According to PET-OMAD-S (machine-learned potential), SrZnIn (C2/m) (remark: without LO-TO splitting) has a highest phonon wavenumber at q = 0 (without LO–TO splitting) of 155 1/cm.

At the SevenNet-l3i5 (machine-learned potential) level, Lu₃As₂Se (P3̄m1, trigonal) (remark: without LO-TO splitting) shows a highest phonon wavenumber at q = 0 (without LO–TO splitting) of 190 1/cm.

At the r2SCAN+D3(BJ) level, C₂₁H₁₂OSe₂ (P2/c, monoclinic) (remark: doubtful: the cells may differ in a second way, such as a distortion that only some of them made, so their differences needn't come from the stated change; without LO-TO splitting) shows a highest phonon wavenumber at q = 0 (without LO–TO splitting) of 3200 1/cm.

At the MACE-MPA-0 (machine-learned potential) level, TaCo₄ (I4/m, tetragonal) (remark: doubtful: it relaxed to a cell whose proportions differ from the given one's by over 8%; without LO-TO splitting) shows a highest phonon wavenumber at q = 0 (without LO–TO splitting) of 225 1/cm.